compound & symmetry & case & method & remark & substitution energy [eV] \\
\hline
monoclinic Sc2CoSiGe & C2/m, monoclinic & point defect Zr_Sc (6-fold site), substituted fraction x = 1/12 & HSE06 & - & -0.02 \\
monoclinic CaY2Se4 & P2/m, monoclinic & point defect P_Se (5-fold site), substituted fraction x = 1/16 & PBEsol & doubtful & 2.50 \\
tetragonal ordered Sn0.125Ge0.25Si0.625 & I-42m, tetragonal & point defect Sb_Si (next to 4 Si), substituted fraction x = 1/25 & LDA & doubtful: it includes the strain energy of another functional's geometry & 1.05 \\
tetragonal MgPd7As2Te2 & I4/mmm, tetragonal & point defect S_Te, substituted fraction x = 1/4 & HSE06 & doubtful: it includes the strain energy of another functional's geometry & 0.98 \\
LuHCl & - & point defect F_H in a sheet, substituted fraction x = 1/8 & SG4 & - & -3.34 \\
rhombohedral As3Se2 & R-3m, rhombohedral & point defect P_As (3-fold site), substituted fraction x = 1/21 & r2SCAN+rVV10 & - & 0.18 \\
chalcopyrite AgAlSe2 & - & point defect Pb_Ag, substituted fraction x = 1/10 & r2SCAN & - & 1.63 \\
monoclinic Y6CuSe3S2 & C2/m, monoclinic & point defect P_S, substituted fraction x = 1/8 & PBEsol & - & 0.80 \\
SrMg4Y3 & P4/mmm & Cd substituting for Mg, 1 in 16 & HSE06 & doubtful: it includes the strain energy of another functional's geometry & -0.58 \\
tetragonal Hf2Ge & I4/mcm, tetragonal & point defect Nb_Hf, substituted fraction x = 1/16 & rev-vdW-DF2 & doubtful: it includes the strain energy of another functional's geometry & 0.49 \\
Ta2Mo9 & P-1 & Hf substituting for Ta, 1 in 6 & r2SCAN & - & 0.20 \\
triclinic W3CrB4 & P1, triclinic & point defect C_B (site 4 of 4), substituted fraction x = 1/16 & PBEsol & - & 2.15 \\